{"formula": "Sc₂SbSe(101̄0) slab", "sg": "#166", "case": "10.2 Å thick", "xc": "GGA-PBEsol", "work function [eV]": 3.75}
{"formula": "TiCrAs", "sg": "P-62m", "case": "(10-10) surface, 22.7 Å film", "xc": "GGA-PBEsol", "work function [eV]": 4.21}
{"formula": "W2TiVO8", "sg": "Imm2", "case": "(100) surface, 10.1 Å film", "xc": "r²SCAN", "remark": "doubtful", "work function [eV]": 4.31}
{"formula": "titanium tantalum boride TiTaB₃", "sg": "#63", "case": "(001) slab, 10.7 Å thick", "xc": "GGA-PBEsol", "work function [eV]": 4.39}
{"formula": "MoVSeTe3", "sg": "C2/m", "case": "sheet, 1 layer", "xc": "r²SCAN+rVV10", "remark": "doubtful", "work function [eV]": 5.42}
{"formula": "scandium zirconium cobalt silicide ScZrCoSi₂", "sg": "#12", "case": "(010) slab, 7.7 Å thick", "xc": "HSEsol", "work function [eV]": 4.31}
{"formula": "intermetallic TaWMo₂(010) slab", "sg": "#71", "case": "9.0 Å thick", "xc": "LDA", "work function [eV]": 4.89}
{"formula": "Ti2CrCN2", "sg": "Immm", "case": "(010) surface, 8.3 Å film", "xc": "r²SCAN", "work function [eV]": 3.57}
{"formula": "palladium selenide Pd₃Se", "sg": "#82", "case": "(100) slab, 12.6 Å thick", "xc": "HSE", "remark": "doubtful: the cells may differ in a second way, such as a distortion that only some of them made, so their differences needn't come from the stated change", "work function [eV]": 5.16}
{"formula": "magnesium cobalt arsenide MgCoAs", "sg": "#62", "case": "(110) slab, 5.0 Å thick", "xc": "r²SCAN+rVV10", "work function [eV]": 4.09}
{"formula": "Sc3Zn2Ga", "sg": "P-3m1", "case": "(11-20) surface, 9.3 Å film", "xc": "r²SCAN", "work function [eV]": 3.94}
{"formula": "ordered Zr₀.₅Ti₀.₅Pd(110) slab", "sg": "#123", "case": "8.7 Å thick", "xc": "LDA", "work function [eV]": 3.69}